Crystal; Symmetry; System; Method; Calculated Eg [eV]
(100)-oriented tetragonal MgPd5Zn2 surface; I4/mmm; 4.1 Å thick film; HSE06; 0.00
(001)-oriented tetragonal SnTe3 surface; P4/nmm; 12.9 Å thick film; MS-PBEl; 0.00